First-principles data

fully strained Si$_{0.75}$Ge$_{0.25}$ on Si(001), Si atom (bonded to 3 Si at 2.35 to 2.50 Å; 2.0 Å from the defect's centre; 7.6 Å into the Si0.75Ge0.25 from the other interface) at a Si vacancy (charge -1; spin moment 1 μB; 7.6 Å into the Si0.75Ge0.25 from the interface) in a stack | PBEsol ΔSCF on HSE06 geometries (remark: atoms' shifts narrowly missed their lab check; one small model of the interface; includes a move of the unpaired electrons, which photoemission may not show; the frozen core made Si's shifts 12% too large in test molecules) | final-state (screening) part of the Si 2p shift (relative to the mean line inside the Si0.75Ge0.25 without the defect) -0.43 eV
amorphous Hf$_{0.5}$Zr$_{0.5}$O$_{2}$/amorphous SiO$_{2}$ heterostructure, Si atom (bonded to 4 O at 1.60 to 1.65 Å; 3.4 Å from the defect's centre; 2.3 Å into the amorphous SiO2 from the interface) at interstitial H (charge +1; 2.0 Å into the amorphous SiO2 from the interface) in a stack | PBEsol ΔSCF on HSE06 geometries (remark: atoms' shifts narrowly missed their lab check; one small model of the interface; the frozen core made Si's shifts 12% too large in test molecules) | final-state (screening) part of the Si 2p shift (relative to the mean line inside the amorphous SiO2 without the defect) -0.24 eV